Calculated properties

formula, symmetry, system, functional, energy of formation [eV]
InScZnO4, R3m, "neutral In-on-Zn antisite, 49-atom cell, from the pure elements", r²SCAN+D3(BJ), 0.79